DFT results

Calculations on the reaction C3H9Si* + H2 → C3H10Si + H* at a full inhibitor layer of hexamethyldisilazane (bound by SiMe3(NHSiMe3) + H* → SiC3H9* + SiC3H11N; 2.7 per nm²) on amorphous Al2O3 with 7.2 OH/nm² (1.11 nm² cell, gas at 10 Pa) with transition-state theory on rev-vdW-DF2//r2SCAN+rVV10 (remark: r2SCAN+rVV10 missed its lab check on layers' densities and losses; one patch of a glass that a learned potential made; the slab has a lower form; with estimated vibrations) yield a log10 of the rate constant from the adsorbed state in s⁻¹ at 250 °C of -11.0.
Calculations on CH3N(CH3)CH2CNCH3(a) → CH3NCCH2(a) + N(CH3)2(a) at the Si-terminated CoSi2(111) surface with rev-vdW-DF2 yield a breaking C-N bond distance at the TS of 2.23 Å, an abs(ν_imag) at the TS, rigid slab of 295 cm-1, a net charge on the adsorbate at the saddle point (Bader partitioning) of -1.49 e and a ZPVE correction to the forward barrier height of -0.11 eV.
Calculations on the reaction Si-CH3 + CH3OH → Si-OCH3 + CH4 of one molecule with one Si-CH3 bond in low-k organosilicate glass (SiCOH) with a 2:3 CH3:Si ratio (Si27C18O45H54 supercell) (at one 1.84 Å bond picked for a low transition state and for a low product, with the attacked Si bonded to 3 O and 1 C, and the leaving C to 3 H and 1 Si at angles of 109°, 112° and 112° to the bond, before the molecule comes) with r2SCAN+rVV10 (remark: the glass is a bond-switching model) yield a q_Bader(attacked Si) of 3.16 e and a q_Bader(leaving C) of -0.72 e.
Calculations on a H interstitial in h-boron nitride [P6_3/mmc] (at the measured lattice, charge +1, atom: N with 1 H at 1.04 Å and 3 B at 1.53 Å, 1.0 Å from the defect) with HSE06 ΔSCF on r2SCAN geometries (remark: such values missed their lab check) yield a N 1s binding energy shift with respect to the pristine bulk of 3.56 eV.